TiN(111), with a full layer of O in the places of the next N, recoil ejection of N from the surface, single trajectory, N bonded to 6 Ti atoms of the slab and 2.18 Å lower than the highest atom, given 18.31 eV of kinetic energy along the outward normal, 0.93 nm² supercell, T = 0 K by r²SCAN molecular dynamics => greatest force pulling the N back 9.68 eV/Å, rise of the N at the greatest force 0.80 Å, angle of its flight from the normal (as the N comes clear) 1 degrees, kinetic energy of its lateral motion (as the N comes clear) 0.00 eV, kinetic energy of the slab (as the N comes clear) 2.88 eV, largest displacement in the slab (as the N comes clear) 0.52 Å